Calculated properties

We ran DFT-r2SCAN on a (110) slab of TiCr2B4 (space group No. 71) and found that its work function Φ is 4.64 eV.